Simulation summary

Calculations on Ag substituting for Ru in TaMn4Ru (F-43m) (1 in 4) with TPSS (remark: doubtful: the average over energy may be far from the value at the Fermi level itself, and can even change the other way) yield a density of electronic states g(E) within roughly 0.4 eV on either side of the Fermi level of 1.297 states/eV per atom.
Calculations on Pb substituting for Ti in L12 TiAl3 (Pm-3m) (6.25% Pb) with DFT (PBEsol) yield a density of electronic states g(E) within roughly 0.4 eV on either side of the Fermi level of 0.556 states/eV per atom.
With DFT (PBEsol), we obtain for a (100)-oriented film of NSb2Sr4 (≈10-Å-thick layer with the outermost Sb substituted by Bi, indices in the ordered crystal's lattice basis) a density of electronic states g(E) within roughly 0.2 eV on either side of the Fermi level of 1.055 states/eV per atom.
Calculations on a (11-20) film of V3PO7 (about 8 Å thick (on the ordered crystal's own axes)) with DFT (r2SCAN) yield a calculated band gap Eg of 0.28 eV.
With PET-OMat-S (machine-learned potential), we obtain for Ta5Mo (P-3m1) (remark: without LO-TO splitting) a highest Γ-point phonon frequency of 183 cm-1.
Calculations on monoclinic NaS2Tl (C2/m, monoclinic) with DFT (PBEsol) yield a bulk modulus of 45 GPa.
Calculations on platinum-site tin (Sn(Pt)) in orthorhombic Pt2W (Immm, orthorhombic) (sublattice concentration 1/18) with r²SCAN+SOC yield a density of electronic states g(E) within roughly 0.4 eV on either side of the Fermi level of 0.524 states/eV per atom.
With PET-MAD-S 1.6+D3(BJ) (machine-learned potential), we obtain for HgTl4S2 (P-1) a shear modulus (VRH average) of 5.56 GPa, an aggregate Young's modulus Y (VRH) of 14.62 GPa, a Poisson's ratio from the Hill-averaged bulk and shear moduli of 0.314, a longitudinal sound speed in the polycrystalline material of 1.606 km/s, a transverse wave speed cT in a polycrystalline solid of 0.836 km/s and a Debye temperature from elastic constants of 87.49 K.
Calculations on a neutral yttrium-site vacancy (V(Y)) in tetragonal Mg2Pd3Y (P4/mmm, tetragonal) (24-site supercell, all Δμ = 0 relative to the elemental phases) with hybrid DFT (HSE06) (remark: doubtful: it includes the strain energy of another functional's geometry) yield a formation enthalpy of 2.68 eV.
With MACE-MPA-0 (machine-learned potential), we obtain for Ag2In2Sn (P4/mbm) a bulk modulus of 48 GPa.
With DD-r²SCANH, we obtain for tetragonal CdMgO2 (I-42d, tetragonal) a calculated largest spacing between adjacent energy levels near the Fermi level of 3.722 eV and a calculated energy gap between occupied and unoccupied states of 3.722 eV.
Calculations on a (010)-oriented surface of orthorhombic Al2Ir2NiZnZr3 (Amm2, orthorhombic) (film thickness 12.2 Å) with hybrid DFT (HSE06) yield a calculated band gap Eg of 0.00 eV.
Calculations on Ta substituting for Ti in ZrTi2Pt9 (P4/mmm) (1 in 4) with WC (remark: doubtful: the average over energy may be far from the value at the Fermi level itself, and can even change the other way) yield a density of electronic states g(E) within roughly 0.4 eV on either side of the Fermi level of 0.800 states/eV per atom.
With r²SCAN+rVV10, we obtain for a neutral silicon antisite on the tin site (Si(Sn)) in monoclinic CdO5SiSn (C2/c, monoclinic) (48-site supercell, all Δμ = 0 relative to the elemental phases) a formation enthalpy of -2.30 eV.
Calculations on Au5In (P2/m) with DFT-LDA yield a density of electronic states g(E) within roughly 0.4 eV on either side of the Fermi level of 0.307 states/eV per atom.
Calculations on gold-site cadmium (Cd(Au)) in tetragonal Au2BaCa2 (I4/mmm, tetragonal) (sublattice concentration 1/10) with hybrid DFT (HSE06) yield a density of electronic states g(E) within roughly 0.4 eV on either side of the Fermi level of 0.623 states/eV per atom.
With DFT (r2SCAN), we obtain for a substitutional zinc atom (Zn(Fe)) in fcc Fe (Fm-3m, cubic) (sublattice concentration 1/27) a unit-cell parameter a of 3.653 Å, an average distance from the dopant site to its 12 nearest neighbors of 2.571 Å and a lattice volume change on a per-atom basis of -0.002 %.
Calculations on a (001)-oriented surface of monoclinic Ni2PdSn4 (C2/m, monoclinic) (film thickness 10.1 Å) with DFT (r2SCAN) yield a WF of 4.36 eV.
Calculations on indium-site cadmium (Cd(In)) (site 2 of 4) in hexagonal CuIn5Ni6 (P-6m2, hexagonal) (sublattice concentration 1/15) with hybrid DFT (HSE06) yield a ΔE_sub of 0.57 eV.
Calculations on a neutral Bi-on-Te antisite (next to 1 Bi and 5 In) in In3BiTe4 (I4/mmm) (32-atom cell) with SG4 yield a density of electronic states g(E) within roughly 0.4 eV on either side of the Fermi level of 0.468 states/eV per atom.
With GAM, we obtain for a (11-20)-oriented surface of rhombohedral Al5AsP2Sb2 (R3m, rhombohedral) (film thickness 8.2 Å) an ionization energy of 4.99 eV.
With DFT (r2SCAN), we obtain for a (11-20)-oriented surface of hexagonal KO2Sc (P6_3/mmc, hexagonal) (film thickness 4.8 Å) a specific surface energy of 1.26 J m-2.
Calculations on a 2D slab of monoclinic S5SeSn2Zr (Cm, monoclinic) (1L) with DFT-LDA yield an ionization energy of 6.31 eV.
With OFR2, we obtain for rhombohedral Al5Mo (R-3c, rhombohedral) a density of electronic states g(E) within roughly 0.4 eV on either side of the Fermi level of 0.262 states/eV per atom.
Calculations on monoclinic HfNbO8V2 (Cm, monoclinic) with HSE03 yield a maximum local spin moment of 1.415 Bohr magnetons.
Calculations on ruthenium-site copper (Cu(Ru)) in hexagonal Co3Ir3Ru (P6_3/m, hexagonal) (sublattice concentration 1/4) with PBEsol+DMFT yield a highest long-lived on-site d-electron moment in the paramagnetic (PM) phase of 0.481 Bohr magnetons and a largest equal-time local magnetic moment of any d shell of 1.568 Bohr magnetons.
Calculations on a (001)-oriented surface of monoclinic Au2Ga4Sc3 (C2/m, monoclinic) (film thickness 21.9 Å) with HSE12s yield a calculated band gap Eg of 0.00 eV.
With PET-OMat-S (machine-learned potential), we obtain for a neutral lead antisite on the sulfur site (Pb(S)) in hexagonal PbS6Ta3 (P6_3/mcm, hexagonal) (40-site supercell, all Δμ = 0 relative to the elemental phases) a formation enthalpy of 3.26 eV.
With DFT-LDA, we obtain for tetragonal MgNa2Se4Sn (I-4, tetragonal) (remark: doubtful: it includes the strain energy of another functional's geometry) a formation enthalpy of -0.83 eV atom⁻¹.
With hybrid DFT (HSE06), we obtain for Ga substituting for Cd (site 1 of 3) in MgCd2Se3 (C2/m) (1 in 12) a calculated largest spacing between adjacent energy levels near the Fermi level of 0.564 eV and a calculated energy gap between occupied and unoccupied states of 0.000 eV.
Calculations on tin-site bismuth (Bi(Sn)) (next to 2 S and 4 Te) in monoclinic S4Sn3Te4Ti (C2, monoclinic) (sublattice concentration 1/6) with rev-vdW-DF2 (remark: doubtful: it includes the strain energy of another functional's geometry) yield a ΔE_sub of 0.23 eV.
With DFT (r2SCAN), we obtain for a neutral rhodium antisite on the iridium site (Rh(Ir)) (next to 8 Co and 4 Ni) in tetragonal Co4Ir2NiRh (P4/mmm, tetragonal) (32-site supercell, all Δμ = 0 relative to the elemental phases) (remark: doubtful) a formation enthalpy of -0.10 eV.